Computed values

According to r²SCAN, Hf at the [1-10] Σ11 (332) symmetric tilt grain boundary in bcc Mo (one solute atom per 0.93 nm²) (remark: not checked against measurements) has an E_seg^FS (substitutional site in bulk Mo → as-cleaved surface site, negative = bound) of -0.43 eV.